Simulation summary

| Formula | Space group | Case | Theory | ω at 50% κph accumulation (100 nm grains) [1/cm] | ω at 90% κph accumulation (100 nm grains) [1/cm] |
|---|---|---|---|---|---|
| lithium manganese vanadium fluoride (LiMnVF6) | P321 | 300 K | r2SCAN+U | 69 | 186 |